Calculated properties

We ran r²SCAN on HfFeSb (P-62m) and found that its Hf 5d contribution to N(E_F) in states per eV per Hf atom is 0.54, its Fe 3d contribution to N(E_F) in states per eV per Fe atom is 0.55, its Sb 5s contribution to N(E_F) in states per eV per Sb atom is 0.009 and its Sb 5p contribution to N(E_F) in states per eV per Sb atom is 0.075.
We ran r²SCAN on InIrNi2B (P4/mmm) and found that its Ni 3d contribution to N(E_F) in states per eV per Ni atom is 0.53, its Ir 5d contribution to N(E_F) in states per eV per Ir atom is 0.48, its In 5s contribution to N(E_F) in states per eV per In atom is 0.027, its In 5p contribution to N(E_F) in states per eV per In atom is 0.23 and its B 2p contribution to N(E_F) in states per eV per B atom is 0.21.
We ran r²SCAN on Y4Ca (I4/m) and found that its Ca 3d contribution to N(E_F) in states per eV per Ca atom is 0.43 and its Y 4d contribution to N(E_F) in states per eV per Y atom is 0.79.
When Zr3Co2 (C2/m) is calculated with r²SCAN, the Zr 4d contribution to N(E_F) in states per eV per Zr atom is 0.71 and the Co 3d contribution to N(E_F) in states per eV per Co atom is 0.42.